Computed values

1. HfTiZr2O8 (P-1): r2SCAN meta-GGA (remark: doubtful: it includes the strain energy of another functional's geometry) enthalpy of mixing ΔH_mix from the P21/c end members HfZrO4 and TiZrO4 7.898 meV per atom